Calculated properties

AgAl4 (P-6m2, #187), -1% biaxial strain in the (11-20) plane; PET-MAD-S 1.6 (machine-learned potential); strain energy 1.361 meV atom⁻¹; average in-plane stress (tensile positive) -1.305 GPa
27R-silicon carbide, -2.4% uniaxial strain along [1-100]; EDIP (force field); strain energy 7.348 meV atom⁻¹; tension-positive uniaxial stress -9.442 GPa
Si2GeSn (Cm), -3.6% uniaxial strain along [100]; GFN1-xTB (tight binding); strain energy -0.547 meV atom⁻¹; tension-positive uniaxial stress -1.861 GPa
scrutinyite-type tin dioxide, -0.75% uniaxial strain along [100]; PET-OMat-S (machine-learned potential); strain energy 0.295 meV atom⁻¹; tension-positive uniaxial stress -1.000 GPa
SnGeSi2O8 (Imm2, #44), -2% biaxial strain in the (010) plane; SevenNet-0 (machine-learned potential); strain energy 15.89 meV atom⁻¹; average in-plane stress (tensile positive) -13.84 GPa
Mg3PAs (Cmme, #67), +1.2% uniaxial strain along [001]; GGA-PBEsol; strain energy 0.851 meV atom⁻¹; tension-positive uniaxial stress 1.034 GPa
CsW3Cl9 (P-3, #147), +0.8% biaxial strain in the (0001) plane; GGA-PBEsol; strain energy 0.042 meV atom⁻¹; average in-plane stress (tensile positive) 0.129 GPa
AlBNP (P-6m2), -2.4% biaxial strain in the (0001) plane, other dimensions held; PBE+D3(BJ); strain energy 32.69 meV atom⁻¹; average in-plane stress (tensile positive) -16.40 GPa
In2Ga5P7 (R3m, #160), -0.75% biaxial strain in the (0001) plane; PET-OMat-S (machine-learned potential); strain energy 1.254 meV atom⁻¹; average in-plane stress (tensile positive) -1.201 GPa
In6Ga2Te7S (Amm2), -2% uniaxial strain along [100]; PET-OMat-S (machine-learned potential); strain energy 1.856 meV atom⁻¹; tension-positive uniaxial stress -0.952 GPa
Zn7S5Se2 (I-4m2, #119), +3.38% shear strain between [001] and [100]; Stillinger-Weber (force field); strain energy 2.438 meV atom⁻¹; shear stress τ 1.147 GPa
Cd6TeS3Se2 (Cm, #8), +0.5% biaxial strain in the (001) plane; MACE-MPA-0 (machine-learned potential); strain energy 0.253 meV atom⁻¹; average in-plane stress (tensile positive) 0.278 GPa
Sn4SiGe3 (P3m1), -1.5% biaxial strain in the (0001) plane; GFN1-xTB (tight binding); strain energy 3.846 meV atom⁻¹; average in-plane stress (tensile positive) -1.450 GPa
Ge2As2Te5 (P-3m1, #164), +1.6% biaxial strain in the (0001) plane; rev-vdW-DF2; strain energy 3.732 meV atom⁻¹; average in-plane stress (tensile positive) 1.319 GPa
CdPSe3 (R-3, #148), +2% biaxial strain in the (0001) plane; PET-OMAD-S+D3(BJ) (machine-learned potential); strain energy 5.350 meV atom⁻¹; average in-plane stress (tensile positive) 1.875 GPa
Pt3In2 (P63/mmc), -2.25% uniaxial strain along [0001], other dimensions held; LAK; strain energy 5.052 meV atom⁻¹; tension-positive uniaxial stress -3.740 GPa